Simulation summary

Formula  System  Method  Remark  BE(O 1s) relative to E<sub>vac</sub> of the surface prior to adsorption (single-line experimental calibration) [eV]  O 1s BE shift from the substrate signal [eV]  Initial-state part of BE(O 1s) − BE(substrate O 1s) [eV]  ΔBE_final(O 1s) vs. substrate peak [eV]
SiO<sub>2</sub> (amorphous, 4.1 surface OH per nm²)  surface O atom (bonded to Si, and to Hf of the adsorbate; 0.4 Å below the adsorbate-free surface's top heavy atom) beside the adsorbed product of the step O-H* + Hf(NEtMe)4 → O-Hf(NEtMe)3* + HNEtMe, adsorption density 0.69 nm⁻²  r²SCAN ΔSCF on r²SCAN+rVV10 geometries  its lab check passed, but had no case like this; one small patch, and a learned potential made the glass; the surface is metastable, as it has a lower form; the product may have lower forms  536.74  -1.46  -0.83  -0.63